hydroxylated β-Ga2O3(010), with 5.8 terminal OH and 5.8 bridging OH per nm², C atom (in C9H24HfN3; bonded to 2 H, N and C; one of 3 alike) of the adsorbed product of the step O-H* + Hf(NEtMe)4 → O-Hf(NEtMe)3* + HNEtMe, coverage 0.73 per nm² by HSE06 ΔSCF on r²SCAN+rVV10 geometries (remark: its lab check passed, but had no case like this; the product may have lower forms) → BE(C 1s) relative to E_vac of the surface prior to adsorption (single-line experimental calibration) 289.89 eV
2H-MoS2, hydrogen dopant on a sulfur site by r²SCAN+rVV10 (remark: the spin is unsure) → no. of unpaired e⁻ (charge +1) 0.0, no. of unpaired e⁻ (charge 0) 1, no. of unpaired e⁻ (charge -1) 2, H site-projected magnetic moment inside the PAW augmentation sphere, defect charge 0 -0.01 Bohr magnetons, H site-projected magnetic moment inside the PAW augmentation sphere, defect charge -1 -0.02 Bohr magnetons
monoclinic ZrO2 [#14], sulfur dopant on an oxygen site, on the O site with 3 Zr neighbours at a mean 2.09 Å, net spin 1 μB at charge +3 and 0 μB at charge +2, in a metastable form at charge +2 by DFT-HSE06 (remark: it has rearranged away from the named sites; one charge is never the lowest (negative U); such values missed their lab check) → 0 K emission peak width (FWHM) for capture of a CBM electron by the +3 charge state 0.55 eV
Rh adatoms on Rh(211), 1.07 nm² cell by RPBE//rev-vdW-DF2 (remark: not checked against measurements) → adsorbate formation energy averaged over the layer, 0.9 nm⁻², taking Rh(s) as the zero of energy for Rh 0.34 eV, adsorbate formation energy averaged over the layer, 5.6 nm⁻², taking Rh(s) as the zero of energy for Rh 0.02 eV, adsorbate formation energy averaged over the layer, 11.2 nm⁻², taking Rh(s) as the zero of energy for Rh 0.01 eV, adsorbate formation energy averaged over the layer, 16.9 nm⁻², taking Rh(s) as the zero of energy for Rh 0.01 eV
surface reaction CH3CH2CH2CH_ads → CH3CH2CH2C_ads + H_ads on single-crystal Ni(111) by r²SCAN+rVV10//rev-vdW-DF2 (remark: not checked against measurements) → energy change of the surface reaction, each species adsorbed on its own -0.53 eV
Cl at the asymmetric 35.4° grain boundary (1 -4 1)/(-11 -4 5) (Σ27) in L12 Al3Sc, lowest arrangement found, 1.88 solute atoms per nm² by DFT-r2SCAN (remark: not checked against measurements; the solute changed the boundary's structure; a lower structure may exist) → mean segregation energy E_seg per solute atom referenced to the lowest-energy site in bulk Al3Sc (negative = favorable) -4.73 eV
AlN [P63mc], B on Al's site at the I2 stacking fault on (0001), charge 0 by PBEsol on r²SCAN geometries (remark: not checked against measurements) → segregation energy at the site closest to the fault plane (negative = bound) 0.089 eV, ΔE_seg (most favorable site near the fault, negative = segregation favored) -0.004 eV
reaction ZnHBr(g) + e⁻ → ZnH⁺(g) + Br(g) + 2e⁻ by PBE0-D3(BJ)//ωB97X-D3(BJ) (remark: not checked against measurements) → thermochemical onset at 0 K 11.95 eV
InP(110) surface carrying 8.2 adsorbed fluorine atoms per nm², with no adsorbates beforehand, reaction 1/2 F2(g) → F(surface), 1.47 nm² cell by rev-vdW-DF2//r²SCAN+rVV10 (remark: r2SCAN+rVV10 missed its lab check on metals; a rebuilt layer, which a real surface needn't reach) → cumulative average reaction energy up to this coverage, starting from zero -3.31 eV, mean differential reaction energy over the coverage step from 5.4 per nm² to this coverage -3.37 eV
the reaction Al(N(CH3)2)* + H* → Al* + HN(CH3)2* on Al-terminated Al3Ta(110) by harmonic transition-state theory on rev-vdW-DF2 (remark: this method missed its lab check on barriers; a lower minimum lies just before the saddle) → log10 of the site-normalized forward rate constant in s⁻¹ at unit coverages, 200 °C 3.9, log10 of the site-normalized forward rate constant in s⁻¹ at unit coverages, 300 °C 5.7, log10 of the site-normalized forward rate constant in s⁻¹ at unit coverages, 400 °C 7.0
amorphous mixed oxide of indium, gallium and zinc in the atomic proportions 1:4:1, Ga atom (bonded to 5 O; to 4 O without the defect; 3.27 Å from the defect) at an O vacancy (charge +2; the missing O was bonded to 3 Ga; nearest metals Ga at 1.8 Å, Ga at 2.1 Å, Ga at 2.3 Å, In at 2.8 Å and Ga at 3.3 Å) by LAK on r²SCAN geometries (remark: such values missed their lab check; a learned potential made the glass; includes a lasting rearrangement of the glass) → ⁷¹Ga quadrupole coupling constant (C_Q) -13.5 MHz
[GeF4(OH)(H2O)]⁻(aq), octahedral, singlet by B3LYP-D4/C-PCM with no outer waters → max. harmonic vib. freq. 3800 cm^-1
tetragonal MgF2, phosphorus dopant on a magnesium site by DFT-r2SCAN → P site-projected magnetic moment inside the PAW augmentation sphere, defect charge 0 0.44 Bohr magnetons, P site-projected magnetic moment inside the PAW augmentation sphere, defect charge -2 0.36 Bohr magnetons
aqueous cleavage of the Si-O bond of Si(OH)2-O in the ring Si(OH)2O(SiH2O)4 (a cluster model of SiO2) by HF, 3 further explicit waters, etchant at 1 mol/L, associative path by LC-ωPBE-D3(BJ)/SMD//B3LYP-D4 (remark: this method missed its lab check) → G_rel of the reactant complex (RC) at 25 °C, with the infinitely separated reactants set to zero 12.0 kJ/mol, ΔG_TS1 referenced to the separate reactants (Si–F bond making and H transfer, T = 25 °C) 48.9 kJ/mol, ΔG of the adduct intermediate with respect to the separate reactants at 25 °C 37.8 kJ/mol, ΔG(separated reactants → TS2) for Si–O bond cleavage with transfer of hydrogen at 25 °C 40.5 kJ/mol, G_rel of the product complex (25 °C, reference: infinitely separated reactants) 13.3 kJ/mol
clean (001) surface of C54-type TiSi2, tricarbonyl(trimethylenemethane)ruthenium adsorbed on a full inhibitor layer of trimethoxy(propyl)silane (bound by Si(nPr)(OMe)3 → SiC5H13O2* + CH3O*; 1.3 per nm²), less one molecule per cell,, 1.57 nm² cell, gas at 10 Pa by transition-state theory on rev-vdW-DF2//r²SCAN+rVV10 (remark: not checked against measurements; the slab has a lower form; with estimated vibrations) → log10 of the equilibrium site occupancy (fraction of sites) by the intact molecule at 250 °C, neglecting reactions 0.0
methylated amorphous SiO2 with 2.8 Si-CH3/nm² and 1.4 OH/nm² (model of SiOCH), 1,2,4-triazole adsorbed, 1.45 nm² cell, gas at 10 Pa by transition-state theory on ωB97M-V//r²SCAN+rVV10 (remark: not checked against measurements; one patch of a glass that a learned potential made; the slab may have a lower form) → log10 of the equilibrium site occupancy (fraction of sites) by the intact molecule at 250 °C, neglecting reactions -4.3